Calculated properties

Task: estimate the DFT-PBEsol result for Zn-vacancy-assisted migration of Zn-site Si in zinc-blende ZnS (path: the lowest for long-range travel, charge 0) (remark: not checked against measurements).
Answer: minimum eigenvalue of ΔP_ij = P_ij(saddle) − ⟨P_ij(ground state)⟩, averaged over orientations, P being the elastic dipole tensor (positive for expansion) -7.2 eV, ΔP_2 (ΔP_1 ≤ ΔP_2 ≤ ΔP_3), principal values of the saddle-point elastic dipole minus the orientation-averaged ground-state dipole, positive = expansive -1.6 eV and largest eigenvalue of ΔP_ij = P_ij(saddle) − ⟨P_ij(ground state)⟩ averaged over orientations (positive for lattice expansion) 2.7 eV

Task: estimate the r2SCAN+rVV10 result for a 4-atom Mg cluster on Si(100)-(2×1):H with one H on each dimer atom (remark: this method missed its lab check; reactions weren't searched for, so a lower one may exist).
Answer: energy of the surface-bond-breaking configuration relative to the lowest-energy intact configuration -0.65 eV

Q: What does HSE06 ΔSCF on r2SCAN geometries give for Be on C's site next to O on C's site in C (Fd-3m) (charge -2, atom: C with 3 C at 1.50 to 1.51 Å and 1 Be at 1.65 Å, 1.6 Å from the defect) (remark: such values missed their lab check; one k-point can split like atoms by about 0.3 eV)?
A: The C 1s core-electron binding energy shift (ΔCEBE) relative to the pristine lattice is -4.07 eV.

Task: estimate the r2SCAN on HSE06 geometries result for Ag at the Hf position in m-hafnium dioxide (charge 0, spin 1/2, about C1 symmetry, nucleus: O with 3 Hf at 2.07 to 2.15 Å, 2.68 Å from the atom with the most spin).
Answer: nuclear quadrupole coupling constant of ¹⁷O 1.01 MHz and net unpaired spin inside the atomic Voronoi polyhedron 0.029 electrons

Q: What does r2SCAN+rVV10 give for initially bare InP(110), after adsorbing 2.7 Br per nm² (1.47 nm² cell) (remark: a rebuilt layer, which a real surface needn't reach)?
A: The ⟨q_Bader⟩ before modification, surface In sites taking up 1 added Br is 0.90 e, the ⟨q_Bader⟩ after modification, surface In coordinated by 1 added Br is 1.01 e, the initial mean bond distance to back-bonded P neighbours, intact bonds, for surface In that takes up 1 added Br is 2.538 Å and the d_bb(In–P), mean over intact back bonds, after modification, surface In bonded to 1 added Br is 2.531 Å.

Q: What does r2SCAN+rVV10 give for a shorted capacitor of polar (Pca21) Hf0.5Zr0.5O2 (001) between W(110) electrodes (8 cation planes thick, ordered alloy, bcc W strained to fit the film, abrupt single-domain model, polarization counted from cubic fluorite, polarized from bottom to top, with one added H atom between cation planes 7 and 8 from the bottom, one per 79 Å², neutral cell) (remark: not checked against measurements)?
A: The distance from the added H to the nearest Zr after relaxation is 2.39 Å, the distance from the added H to the nearest O after relaxation is 0.98 Å and the distance from the added H to the nearest Hf after relaxation is 2.61 Å.

Task: estimate the DFT-r2SCAN result for an O atom (bonded to 2 In and 1 Ga; 2.98 Å from the defect) at interstitial H (charge -1; as a hydroxyl; nearest metals In at 2.6 Å, In at 2.7 Å, In at 2.7 Å, In at 2.8 Å and In at 2.9 Å) in amorphous In-Ga-Zn oxide (In:Ga:Zn = 2:3:1) (remark: not checked against measurements; a learned potential made the glass; it may ionize in a larger cell; metals trap two of the electrons, and in HSE06 such forms are almost never as stable as charge +1; includes a lasting rearrangement of the glass; without the cell's charged background, about 0.2 eV higher per unit of positive charge; with the core hole its sign may differ).
Answer: initial-state O 1s core-level binding energy shift relative to the O average in the defect-free film -0.44 eV and ΔE_B(O 1s, initial state) with respect to the same site in the defect-free cell -0.16 eV

Q: What does ωB97M-V/SMD//B3LYP-D4 give for the aqueous cleavage of the Zr-O bond of Zr(OSiH3)2(OH)-OSiH3 (a cluster model of a silicate of Zr) by HF2⁻ (3 further explicit waters, etchant at 1 mol/L, a path on which the metal first binds the new group) (remark: this method missed its lab check; includes the metal's uptake of water; the metal may hold too few waters; forms with a further bridge, which can be much lower, were left out)?
A: The free energy of the pre-reaction complex with respect to the isolated reactants at 25 °C is -35.8 kJ mol⁻¹, the G(TS1) − G(separated reactants) for Zr-F formation and Zr-O cleavage at 25 °C is 11.2 kJ mol⁻¹, the ΔG(INT1) at 25 °C relative to separated reactants (scissile bond intact, incoming non-water ligand coordinated to the metal) is -74.6 kJ mol⁻¹, the relative free energy of the second TS (reference: separated reactants), Zr–F bond forming as the Zr–O bond breaks, 25 °C is -33.9 kJ mol⁻¹, the ΔG of the second intermediate vs. separated reactants (bond intact, new ligand other than H2O on the metal, 25 °C) is -101.5 kJ mol⁻¹ and the Gibbs energy ΔG of transition state 3 (hydrogen transfer step) with respect to infinitely separated reactants at 25 °C is -63.2 kJ mol⁻¹.

Task: estimate the PBEsol ΔSCF on r2SCAN+rVV10 geometries result for an N atom (in C6H18N3Zr; bonded to 2 C and Zr; one of 2 alike) of the adsorbed product of the step N-Zr(NEtMe)3* + NH3 → N-Zr(NH2)(NEtMe)2* + HNEtMe (earlier: Zr(NEtMe)4 binds at N-H and loses NEtMe as HNEtMe) on (0001) face of beta-Si₃N₄ bearing 6.0 NH₂ and 6.0 NH species per square nanometre (adsorbed at a surface density of 0.67 × 10¹⁴ per cm²) (remark: its lab check passed, but had no case like this; the product may have lower forms).
Answer: N 1s binding energy (referenced to the vacuum level of the adsorbate-free surface, calibrated to one measured line) 401.27 eV and binding energy offset of the nitrogen 1s photoemission peak from the substrate's own peak 0.72 eV

Task: estimate the DFT-PBEsol result for the band of the O-H stretch of weakly hydrogen-bonded OH bonded to Si (the lower in wavenumber of 2 such; one mode per cell) at the reacting site before the step O-H* + Ir(EtCp)(cod) → O-Ir(cod)* + EtCpH (cod = 1,5-cyclooctadiene) on α-cristobalite SiO₂(101) surface with 4.9 single silanol groups per nm² (supercell cross-section 1.6 nm²) (remark: not checked against measurements).
Answer: I_IR per cell (E ⊥ surface) 15 km/mol

Q: What does DFT-r2SCAN give for substitutional C on the Si site with added H near the Si₃N₄/Si(001) interface (in the silicon, 3.8 Å away from interface 1) (remark: one site in one model; one charge is only metastable; the same calculation in HSE06 missed its lab check)?
A: The +1/0 CTL with respect to the VBM of Si is 0.93 eV, the +1/-1 CTL with respect to the VBM of Si is 0.92 eV and the 0/-1 CTL with respect to the VBM of Si is 0.91 eV.

Task: estimate the B3LYP-D4/C-PCM result for the hydrolytic cleavage of Si(CH₃)(OH)₂-OH (model cluster for low-k SiOCH) at its Si–O bond with the aid of H₃PO₄ in aqueous medium (associative attack at 1 molar etchant, with 3 more water molecules included explicitly) (remark: this method missed its lab check).
Answer: free energy rise between the two structures that determine the ωB97M-V barrier (25 °C) 79.1 kJ mol⁻¹